* gaseous Bi(NMe2)3, name: tris(dimethylamido)bismuth: B2GP-PLYP-D3(BJ)//ωB97X-D3(BJ) (remark: not checked against measurements) vertical ionisation energy (VIE) 7.22 eV, IP_ad 6.85 eV, adiabatic electron affinity EA_ad 0.11 eV, negative-ion vertical detachment energy 1.51 eV
* reaction Ru(CH2CHCH2)2(cod)* + H* → Ru(CH2CHCH2)(cod)* + CH3CHCH2* on Ru(0001), cod: 1,5-cyclooctadiene: r2SCAN+rVV10//rev-vdW-DF2 (remark: the same calculation in rev-vdW-DF2 missed its lab check) ΔE‡ from the separately adsorbed reactants 1.32 eV
* gaseous LaCl3(NH3)⁻, doublet, anion of: amminetrichlorolanthanum: ωB97X-D3(BJ) min. La-Cl distance (centre to ligand) 2.691 Å, longest center-to-ligand La–Cl distance 2.703 Å, d(La–N) 2.719 Å, minimum bond angle θ(Cl–La–Cl) 108 degrees, ∠(Cl–La–Cl)_max 118 degrees, minimum bond angle θ(Cl–La–N) 75 degrees
* single Ca adatom on the Ca-terminated (311) surface of C15-Al2Ca, ideal cut, lowest-energy termination: PBEsol (remark: the same calculation in r2SCAN missed its lab check on pure metals' adatoms; this ideal face wouldn't be stable in equilibrium) migration barrier along [0-11] 0.99 eV, hopping barrier along [0-11] measured from the deepest metastable state on the hop path 0.80 eV